| Formula | Space group | System | Theory | Remark | Result |
|---|---|---|---|---|---|
| ordered HgSe$_{0.5}$Te$_{0.5}$ | Pmn2$_{1}$ | (1 1 0) surface plane, t$_{film}$ = 12.0 Å | LAK | - | ionization potential (IP) 5.56 eV |
| L10 AuCu | P4/mmm | Ge substituting for Au, 1 in 16 | r2SCAN meta-GGA | - | substitutional energy 0.45 eV |
| CaZn$_{5}$Zr$_{4}$ | P4/mmm | (1 0 1) surface plane, t$_{film}$ = 13.2 Å | r2SCAN+rVV10 | - | density of states within about 0.2 eV of the Fermi energy 0.728 states/eV per atom |
| ordered In$_{0.5}$Al$_{0.5}$Se | C2/m | - | r2SCAN meta-GGA | - | mean interatomic distance between selenium and its 2 nearest neighbouring atoms 2.384 Å |
| ordered Mg$_{0.5}$Hg$_{0.25}$Zn$_{0.25}$Te | P3m1 | (11$\bar{2}$0) surface plane, t$_{film}$ = 9.0 Å | SG4 | - | conduction band minimum below the vacuum level 3.67 eV |
| Al$_{3}$PtTi$_{2}$ | P6$_{3}$/mmc | - | revTPSS | - | net magnetic moment μ 0.22 μB per atom |
| S$_{2}$SnZn | Cm | - | r2SCAN+D3(BJ)-ATM+SOC | - | hole conductivity effective mass (directional harmonic mean) 0.467 m0 |
| MgCd2Hg2S5 | Imm2 | neutral S interstitial, 30-atom cell, from the pure elements | GAM | doubtful: it includes the strain energy of another functional's geometry | formation energy 1.92 eV |
| ordered Ga$_{0.375}$Al$_{0.625}$As | Cm | neutral As-on-Ga antisite defect (site 2 of 2), supercell size: 64 atoms | DD-PBE0+SOC | doubtful | calculated widest DOS gap near the Fermi level E$_{F}$ 0.896 eV |
| zinc-blende aluminium nitride | - | Pd substituting for Al, substitution level 1/27 | PBEsol+DMFT | - | maximum long-time d-shell magnetic moment in the paramagnetic phase 1.008 Bohr magnetons; maximum instantaneous local moment of a d shell 1.359 Bohr magnetons |
| BCCoZr | - | film with its surfaces parallel to the (100) planes, approximately 10 Å thick, indexed in the unit cell of the ordered structure | PBEsol+DMFT | - | maximum long-time d-shell magnetic moment in the paramagnetic phase 0.304 Bohr magnetons; maximum instantaneous local moment of a d shell 1.470 Bohr magnetons; quasi-particle mass in units of the bare band mass 1.276 |
| AlVO$_{4}$ (aluminum orthovanadate) | C2/m | Ge substituting for vanadium, substitution level 1/6 | TASK | - | net spin magnetic moment per cell 1 Bohr magnetons; largest local magnetic moment (spin contribution) 0.686 Bohr magnetons |
| AuAg2In | I4/mmm | Pb substituting for Ag, 1 in 18 | MS0 | doubtful: it includes the strain energy of another functional's geometry | substitutional energy 0.85 eV |
| NbCrTe5 | P21/m | (100) surface, 8.8 Å film | r2SCAN meta-GGA | - | work function φ 5.02 eV |
| Ag$_{5}$Cu$_{2}$ | C2/m | - | N12 | doubtful: it includes the strain energy of another functional's geometry | formation energy from the elements 0.04 eV/atom |
| Ag$_{2}$Au$_{3}$CuIn$_{4}$Sn$_{2}$ | Fmm2 | - | r2SCAN+SOC | doubtful: it includes the strain energy of another functional's geometry | formation energy from the elements -0.13 eV/atom |
| ordered Ge$_{0.5}$Si$_{0.5}$O$_{2}$ | Cmmm | S substituting for O (next to 2 Ge and 1 Si), substitution level 1/32 | SevenNet-0+D3(BJ) (machine-learned potential) | doubtful | substitutional energy 5.87 eV |
| CrRh2Te4 | C2/m | - | r2SCAN meta-GGA | - | density of states within about 0.2 eV of the Fermi energy 0.424 states/eV per atom; spin polarisation in the vicinity of the Fermi level 25.64 %; largest local magnetic moment (spin contribution) 3.476 Bohr magnetons |
| BaBiLa | I4/mmm | - | MS-PBEl | - | density of states within about 0.2 eV of the Fermi energy 1.114 states/eV per atom |
| ordered W$_{0.5}$Mo$_{0.5}$S$_{0.5}$Se$_{1.5}$ | Pm | 2D slab, 1-layer slab | r2SCAN+D3(BJ) | - | average electron effective mass 0.43 m0 |
| Cd3Hg2S4Te | Imm2 | - | r2SCAN meta-GGA | - | atomic volume 27.4 Å³/atom |
| BeS$_{2}$Se$_{2}$Zn$_{3}$ | R3m | - | SevenNet-0 (machine-learned potential) | - | formation energy from the elements -0.78 eV/atom |
| W2V2S5Se3 | P3m1 | neutral vanadium monovacancy (next to 6 S), 36-atom cell | PBEsol+DMFT | - | maximum long-time d-shell magnetic moment in the paramagnetic phase 0.533 Bohr magnetons; maximum instantaneous local moment of a d shell 1.849 Bohr magnetons |
| GdO$_{6}$Sc$_{2}$Y | Pmn2$_{1}$ | - | SevenNet-l3i5+D3(BJ) (machine-learned potential) | - | aggregate shear-wave velocity V$_{S}$ 3.622 km s⁻¹; Debye temperature from elastic wave velocities 520.2 K |
| Ba6MgPbO2 | Fm-3m | - | HSE06 hybrid DFT | - | formation energy from the elements -1.21 eV/atom |
| ordered Bi$_{2}$Se$_{0.5}$Te$_{2.5}$ | P2/m | - | DFT-LDA | doubtful | Im(ñ) at 589 nm 5.425 |
| Bi$_{2}$O$_{7}$Si$_{2}$ | C2/m | (1 1 0) surface plane, t$_{film}$ = 16.7 Å | SG4 | - | ionization potential (IP) 6.08 eV |
| Mo$_{5}$Ta$_{3}$ | I4mm | neutral Mo-on-Ta antisite defect (next to 10 Mo and 4 Ta), in the molybdenum-rich limit, using a cell of 32 atoms | MACE-MPA-0 (machine-learned potential) | - | formation energy -0.34 eV |
| BGa$_{2}$N$_{3}$ | Imm2 | (1 0 0) surface plane, t$_{film}$ = 7.4 Å | DFT (PBEsol) | - | surface energy σ 1.59 J m-2 |
| HfNbSn | I4/mmm | (0 0 1) surface plane, t$_{film}$ = 7.6 Å | DFT (PBEsol) | - | density of states within about 0.2 eV of the Fermi energy 0.611 states/eV per atom |
| 6H-zinc(II) sulfide | - | Si substituting for S (site 1 of 3), substitution level 1/24 | optPBE-vdW | doubtful: the moment doesn't fit the electron count, so bands are partly filled on this k-mesh | net spin magnetic moment per cell 0.624 Bohr magnetons; largest local magnetic moment (spin contribution) 0.119 Bohr magnetons |
| La$_{2}$LiO$_{6}$Ta | R$\bar{3}$ | (11$\bar{2}$0) surface plane, t$_{film}$ = 11.3 Å | r2SCAN meta-GGA | doubtful: it includes the strain energy of another functional's geometry | surface energy σ 0.99 J m-2 |